Calculated properties

Compound & System & Functional & Remark & Result \\
\hline
α-cristobalite SiO$_{2}$(101) surface with 4.9 single silanol groups per nm² & O atom (in H5O3Si2; bonded to 2 O) of the adsorbed product of the step O-SiH2(SiH3)* + O3 → O-SiH(SiH3)(OOOH)* (earlier: Si3H8 binds at O-H and loses SiH3 as SiH4), adsorption density 0.61 nm⁻² & PBEsol ΔSCF on r²SCAN+rVV10 geometries & its lab check passed, but had no case like this; the product may have lower forms; less sure, as electrons probably drifted into a level that the hole pulls down & core-level O 1s binding energy (from the vacuum level of the adsorbate-free surface, calibrated to one measured line) 540.41 eV; core-level O 1s binding-energy shift (relative to the substrate's own line) 2.47 eV \\
fluorinated m-HfO$_{2}$(001) with 7.6 bridging F/nm² & surface O atom (bonded to 2 Hf, and to Si of the adsorbate; 0.1 Å below the adsorbate-free surface's top heavy atom) beside reacted Si(OEt)4 (split into C6H15O3Si (on Hf and O) and C2H5O (on Hf)), adsorption density 0.95 nm⁻² & r²SCAN ΔSCF on r²SCAN+rVV10 geometries & its lab check passed, but had no case like this; one of several forms of this termination; the surface is metastable, as it has a lower form; other products may be lower & core-level O 1s binding energy (from the vacuum level of the adsorbate-free surface, calibrated to one measured line) 537.48 eV; core-level O 1s binding-energy shift (relative to the substrate's own line) 1.04 eV; initial-state part of the O 1s shift (relative to the substrate's own line) 0.33 eV; final-state (screening) part of the O 1s shift (relative to the substrate's own line) 0.71 eV \\